Calculated properties

With r²SCAN, we obtain for F bound to the Ru vacancy in ruthenium oxide (P42/mnm) (F next to 2 Ru and 2 O, host O displaced off the lattice sites) (remark: run without spin, though r2SCAN would give the crystal moments) a F vibrational energy ħω (lowest of three modes, frozen host lattice) of 25 meV, a second-lowest of the three local vibrational mode energies of F (host atoms fixed) of 47 meV and a highest vibrational mode energy ħω of F (host atoms fixed) of 52 meV.
Calculations on F bound to the N vacancy in molybdenum mononitride (Pnma) (F next to 6 Mo and 2 N) with r²SCAN yield a F vibrational energy ħω (lowest of three modes, frozen host lattice) of 31 meV, a second-lowest of the three local vibrational mode energies of F (host atoms fixed) of 39 meV and a highest vibrational mode energy ħω of F (host atoms fixed) of 42 meV.